At the PBEsol level, NiAs-type MoN (space group P63/mmc) shows a cell length a of 2.830 Å, a c lattice constant of 5.630 Å, a crystal density of 9.354 g/cm³ and an avg. NN distance r<sub>NN</sub> of 2.156 Å. When MoN (hexagonal) is measured, the density is 9.2 g/cm³ (298 K).
According to PBE, Ba<sub>2</sub>BiNbO<sub>6</sub> (space group P4/mmm, tetragonal) has a cell length a of 4.325 Å, a c lattice constant of 8.646 Å, a crystal density of 6.904 g/cm³ and an avg. NN distance r<sub>NN</sub> of 2.267 Å.
According to PBE, NbWO4 (space group P21/c) (at 6 GPa) has a cell length a of 4.985 Å, a b-axis lattice constant of 5.031 Å, a c lattice constant of 5.023 Å, a crystal density of 8.984 g/cm³, an avg. NN distance r<sub>NN</sub> of 2.024 Å and a smallest first-neighbour distance of niobium of 2.055 Å.
At the r2SCAN level, an ultrathin sheet of AlSe (aluminum monoselenide) (+0.75% uniaxial strain along the shortest lattice vector) shows a cell length a of 3.792 Å, a b-axis lattice constant of 9.973 Å, an avg. NN distance r<sub>NN</sub> of 2.457 Å, a separation of the outermost nuclei along the surface normal of 3.167 Å, a smallest first-neighbour distance of selenium of 2.457 Å and a longest Se bond length in the first coordination shell of 2.477 Å.